Computed values

HgZn3O4 [Pmn21] was studied in r²SCAN, where its weight fraction released as O₂ in the first step equals 3.5 %.